{"compound": "Al diffusion along the Σ11 (113)[1-10] symmetric tilt grain boundary in bcc Mo", "method": "RPBE", "remark": "the same calculation in r2SCAN missed its lab check", "Em of the Al–vacancy complex on Mo sites, ∥ [11̄0] [eV]": 1.49, "Em of the Al–vacancy complex on Mo sites, ∥ [332̄] [eV]": 1.71, "Al interstitial(cy) migration barrier along [11̄0] [eV]": 0.88, "Al interstitial(cy) migration barrier along [332̄] [eV]": 1.85}